Computed values

Compound & Case & Functional & Remark & Result \\
\hline
α-cristobalite SiO2(101) with 4.9 single silanols per nm² & surface O atom (bonded to Si, and to Hf of the adsorbate; 0.3 Å below the adsorbate-free surface's top heavy atom) beside the adsorbed product of the step O-Hf(NEtMe)3* → O-Hf(NEtMe)(NMeCHMe)* + HNEtMe (earlier: Hf(NEtMe)4 binds at O-H and loses NEtMe as HNEtMe), coverage 0.61 per nm² & r2SCAN ΔSCF on r2SCAN+rVV10 geometries & its lab check passed, but had no case like this; the product may have lower forms & O 1s core-level binding energy (CLBE, from the surface's pre-adsorption vacuum level, aligned to one measured peak) 536.30 eV; O 1s CLS relative to the substrate component -1.67 eV; initial-state O 1s chemical shift referenced to the substrate signal -1.02 eV; core-hole screening contribution to the O 1s BE shift relative to the substrate signal -0.65 eV \\
low-density a-InGaZnO₄ model with ρ = 5.53 g·cm⁻³ & O atom (bonded to 2 In and 2 Zn at 1.91 to 2.27 Å), pristine, quenched model 4 & HSE06 on r2SCAN geometries & such values missed their lab check; a learned potential made the glass & ¹⁷O C_Q 3.64 MHz \\